Simulation summary

Crystal; System; Theory; Remark; Result
clean (010) face of orthorhombic NiSi (Pnma, shortest axis b); "Cl atom (bonded to Ti, and to Si of the surface; one of 2 alike) of intact adsorbed TiCl4, adsorption density 0.89 nm⁻²"; PBEsol ΔSCF on r²SCAN+rVV10 geometries; "not checked against measurements; the thin slab distorts; the surface is metastable, as it has a lower form; may be in another magnetic state; at best metastable, as a reacted form is lower"; Cl 2p3/2 binding energy plus the adsorbate-free surface's work function minus the 2p3/2 binding energy of Cl bonded to Ti in gaseous TiCl₄ -2.01 eV
clean RuAl(110) slab; "Cl atom (bonded to W, and to Ru of the surface; one of 2 alike) of intact adsorbed WCl6, adsorption density 1.00 nm⁻²"; RPBE ΔSCF on r²SCAN+rVV10 geometries; "not checked against measurements; at best metastable, as a reacted form is lower"; Cl 2p3/2 binding energy plus the adsorbate-free surface's work function minus the 2p3/2 binding energy of Cl bonded to W in gaseous WCl₆ -2.17 eV